Computed values

Crystal & System & Theory & Remark & C_Q (e²qQ/h) of ¹⁷O [MHz] \\
\hline
amorphous InGaZnO$_{4}$ & O atom (bonded to 1 In and 2 Ga; 2.72 Å from the defect) at an O vacancy (charge +2; the missing O was bonded to 2 In and 1 Ga; nearest metals Ga at 2.1 Å, In at 2.5 Å, In at 2.5 Å, Ga at 2.6 Å and Ga at 3.3 Å) & LAK on r2SCAN geometries & such values missed their lab check; a learned potential made the glass & 4.82 \\